Computed values

1. monoclinic ordered In0.2Al0.8As0.2P0.2Sb0.6 [Cm]: SOGGA11-X theoretical band gap 3.0 eV
2. tetragonal intermetallic ScTa4Fe5 [P4/mmm]: DFT-HSE06 theoretical band gap 0.0 eV
3. Bi2Sn3Sb6 [R3m]: DFT-PBEsol theoretical band gap 0.0 eV
4. trigonal SnF2O3S2 [P3121]: HSE06+D3(BJ) theoretical band gap 1.1 eV
5. trigonal ordered Mo0.25W0.75S1.75Te0.25 [P3m1]: HSE06+D3(BJ) theoretical band gap 0.8 eV
6. Ta2NbMo3 [I4/mmm], I4/mmm order with 67% unlike pairs: DFT-r2SCAN theoretical band gap 0.0 eV
7. orthorhombic CuC2N3 [Cmcm], +2% uniaxial strain along [001]: r2SCAN+D3(BJ) theoretical band gap 2.2 eV
8. A15 PdV3, +1.2% shear strain between [110] and [001]: DFT-r2SCAN theoretical band gap 0.0 eV; vs measured: unstrained PdV3 (A15, Pm-3n): band gap = 0 eV (a metal, no gap)
9. dimorphite (As4S3), at 1.5 GPa: rev-vdW-DF2 theoretical band gap 1.4 eV
10. AcRuCoO6 [P312], -3% biaxial strain in the (10-10) plane: DFT-PBEsol theoretical band gap 0.0 eV
11. double perovskite NbAlSr2O6: r2SCANh theoretical band gap 4.3 eV
12. tetragonal intermetallic Fe6Co2MnNi [P4mm]: PBEsol+SOC theoretical band gap 0.0 eV